First-principles data

| Crystal | Space group | Case | Functional | Remark | Result |
|---|---|---|---|---|---|
| ScTaO4 | C2/c | (010) slab, thickness t = 5.4 Å | DFT (r2SCAN) | - | electron affinity (EA) 2.5 eV |
| GeIn2Te4 | - | V_{In}^{0} center in a sheet, 28-atom host supercell | DFT (r2SCAN) | doubtful | E_vac − EF 5.4 eV |
| LaAl2Ge2 | P-3m1 | Ge_{i}^{0} center, referenced to the elemental phases, 45 atoms per supercell, biaxial ε∥ = -1.5% in (0001) | DFT (r2SCAN) | doubtful | energy of formation 2.2 eV |
| CsK3Pd2Cl8 | Fmmm | - | DFT (PBEsol) | doubtful | reciprocal of the direction-averaged inverse hole effective mass 3.801 m_0 |
| NiRu3Al4 | Im-3m | - | DFT (r2SCAN) | - | volume 13 Å³ per atom |
| Ta3WMo2 | Amm2 | - | PET-OMAD-S (machine-learned potential) | - | Hill-averaged shear modulus GH 65.81 GPa; polycrystalline Young's modulus (Hill) 179.6 GPa; polycrystalline Poisson's ratio ν (Hill average) 0.364; polycrystalline longitudinal elastic wave velocity vl 4.466 km s⁻¹; transverse elastic wave velocity in the polycrystal 2.064 km s⁻¹; Debye characteristic temperature from elastic data 272.1 K |
| C40 TaSi2 | P6222 | (0001) surface, 4.4 Å film | DFT (PBE) | - | electronic DOS in a window of about ±0.2 eV centered on the Fermi energy 0.609 states/eV per atom |
| Ga3Al3NAs5 | Pmm2 | V_{Al}^{0} center (site 3 of 3), 24-atom host supercell, chemical potentials taken from the elemental phases | DFT (LDA) | doubtful: it includes the strain energy of another functional's geometry | energy of formation 3.9 eV |